{"formula": "BaLa3", "sg": "P4/mmm", "xc": "PBEsol", "bulk modulus B [GPa]": 20}
{"formula": "triclinic AsH2InO5", "sg": "P-1, No. 2", "case": "point defect Cd_In, sublattice concentration 1/4", "xc": "PET-OMat-S (machine-learned potential)", "energy of substitution [eV]": 2.56}
{"formula": "In4NPAs2", "sg": "P-42m", "case": "Si substituting for As, 1 in 8", "xc": "LDA", "energy of substitution [eV]": 1.43}
{"formula": "3R-AgInO2", "case": "point defect Zn_In, sublattice concentration 1/7", "xc": "SCAN+rVV10", "maximum local spin moment [μ_B]": 0.088}
{"formula": "Sc2V2As3PO16", "sg": "Cm", "xc": "PBEsol", "magnetization M [μ_B/atom]": 0.17}
{"formula": "Pb2Sn4S3Se3", "sg": "P-3m1", "case": "(10-10) surface, 7.2 Å film", "xc": "MACE-MPA-0 (machine-learned potential)", "surface energy per unit area [J/m^2]": 0.24}
{"formula": "Ag5Al2", "sg": "I4/mmm", "case": "(110) surface, 10.8 Å film", "xc": "HSE06", "electronic DOS in a window of about ±0.2 eV centered on the Fermi energy [states/eV per atom]": 0.296}
{"formula": "rhombohedral AgCu3Ga4O8", "sg": "R-3m, No. 166", "xc": "PBEsol", "enthalpy of formation [eV/atom]": -1.35}